DFT results

Si (silicon) in #227, ordered As-for-Si substitution (1 per 16 Si sites), neutral Si15As cell of symmetry F-43m, in tension along [111], other stresses relaxed by HSE06 on r2SCAN geometries (remark: not checked against measurements; earlier instabilities weren't tested) -> ideal strength in tension, estimated at the strain where the r2SCAN stress peaks 18.4 GPa